Calculations on Sc2Se4Sr in Fd-3m with r2SCAN meta-GGA yield a volumetric mass density of 4.044 g cm⁻³, a nearest-neighbor distance averaged over all atoms of 2.769 Å, a lattice parameter a of 11.75 Å and an average of the 6 shortest interatomic distances from the Sc site of 2.748 Å. Calculations on GeH4 (germane) in I-43m with HSE06+D3 yield a volumetric mass density of 1.617 g cm⁻³, a nearest-neighbor distance averaged over all atoms of 1.523 Å and an average of the 4 shortest interatomic distances from the Ge site of 1.523 Å. Calculations on ordered MgS0.25Se0.75 in Pm-3m (-0.8% [110] uniaxial strain) with r2SCAN meta-GGA yield a volumetric mass density of 3.879 g cm⁻³, a nearest-neighbor distance averaged over all atoms of 2.691 Å, a minimum distance from Mg to its nearest neighbors of 2.691 Å, a maximum distance from Mg to its first-shell neighbors of 2.705 Å and a ⟨ε⊥⟩ of 0.170 %. Calculations on KRbCdSnCl6 in R3 with HSE06 hybrid DFT yield a volumetric mass density of 3.096 g cm⁻³, a nearest-neighbor distance averaged over all atoms of 2.779 Å, a lattice parameter a of 7.606 Å, a unit-cell edge length c of 18.25 Å, an average nearest-neighbor distance around Rb (CN = 9) of 3.631 Å and an average nearest-neighbor distance around K (CN = 9) of 3.586 Å. Calculations on Ag2Cd2K2S3Se in P1 with r2SCAN meta-GGA yield a volumetric mass density of 4.244 g cm⁻³, a nearest-neighbor distance averaged over all atoms of 2.586 Å, a lattice parameter a of 5.588 Å, a b-axis length of 6.965 Å, a unit-cell edge length c of 7.209 Å and an average nearest-neighbor distance around Se (CN = 3) of 2.630 Å. With r2SCAN meta-GGA, we obtain for CaRu2SiP in I4mm a volumetric mass density of 6.123 g cm⁻³, a nearest-neighbor distance averaged over all atoms of 2.497 Å, a lattice parameter a of 4.111 Å, a unit-cell edge length c of 9.669 Å and an average of the 22 shortest interatomic distances from the Ca site of 3.380 Å. Calculations on AgBaZr in P4/nmm with r2SCAN meta-GGA yield a volumetric mass density of 6.005 g cm⁻³, a nearest-neighbor distance averaged over all atoms of 3.129 Å, a lattice parameter a of 4.757 Å, a unit-cell edge length c of 8.222 Å and an average of the 4 shortest interatomic distances from the Ag site of 2.897 Å. With r2SCAN meta-GGA, we obtain for CsH2RbTe2 in Pm a volumetric mass density of 3.473 g cm⁻³, a nearest-neighbor distance averaged over all atoms of 2.237 Å, a lattice parameter a of 5.078 Å, a b-axis length of 5.906 Å, a unit-cell edge length c of 7.787 Å and a ∠(a, c) of the conventional cell of 103.2 °. With r2SCAN meta-GGA, we obtain for In2N5PSi2Sr2 in P1 a volumetric mass density of 4.887 g cm⁻³, a nearest-neighbor distance averaged over all atoms of 1.972 Å, a lattice parameter a of 5.725 Å, a b-axis length of 5.960 Å, a unit-cell edge length c of 6.284 Å and a d_avg (In site to first-shell neighbours) of 2.174 Å. With DFT (PBEsol), we obtain for ordered InTe0.75S0.25 in Pm a volumetric mass density of 6.336 g cm⁻³, a nearest-neighbor distance averaged over all atoms of 2.742 Å, a lattice parameter a of 4.650 Å, a b-axis length of 4.309 Å, a unit-cell edge length c of 11.44 Å and a ∠(a, c) of the conventional cell of 91.39 °. With r2SCAN meta-GGA, we obtain for BaSnSr in P4/nmm a volumetric mass density of 4.453 g cm⁻³, a nearest-neighbor distance averaged over all atoms of 3.417 Å, a lattice parameter a of 5.443 Å, a unit-cell edge length c of 8.651 Å and an average of the 4 shortest interatomic distances from the Sr site of 3.396 Å. With r2SCAN meta-GGA, we obtain for MgSSeTe2Zn3 in Pmm2 a volumetric mass density of 4.736 g cm⁻³, a nearest-neighbor distance averaged over all atoms of 2.488 Å, a lattice parameter a of 4.189 Å, a b-axis length of 8.365 Å, a unit-cell edge length c of 5.870 Å and an average nearest-neighbor distance around Se (CN = 4) of 2.540 Å.